Computed values

According to HSE06 hybrid DFT, Al3InO6 (C2/m) (remark: doubtful: the cell and its end members may not have kept one structure) has an energy relative to the composition-weighted average of Al2O3 and In2O3 in their P63/mmc forms of 93.18 meV atom⁻¹.